First-principles data

With r2SCAN, we obtain for IrPdPt (P3m1, trigonal) an interband ε2 (0.5 eV) of 222, an interband ε2 (0.75 eV) of 124, an interband ε2 (1 eV) of 70, an interband ε2 (1.25 eV) of 45, an interband ε2 (1.5 eV) of 31 and an interband ε2 (2 eV) of 21.
With r2SCAN, we obtain for ordered Hf0.25Ti0.75Ru (Pmmm, orthorhombic) an electrons per atom (filled shells, Hf 5d) of 3.0, a band centre from the Fermi level (filled shells, Hf 5d) of -3.21 eV, an electrons per atom (filled shells, Ti 3d) of 2.7, a band centre from the Fermi level (filled shells, Ti 3d) of -2.70 eV, an electrons per atom (filled shells, Ru 4d) of 7.4 and a band centre from the Fermi level (filled shells, Ru 4d) of -2.99 eV.
With r2SCAN, we obtain for TiAu4In (Pmmm) a states at Fermi level with spin-orbit coupling of 0.45 per eV per atom.
Calculations on Sr2Au3ZnIn4 (P-4m2, tetragonal) with r2SCAN yield a states at Fermi level with spin-orbit coupling of 0.44 per eV per atom.